{"formula": "CsAlCl4", "sg": "I-4", "xc": "r²SCAN", "magnetic moment per atom [μB per atom]": 0.00}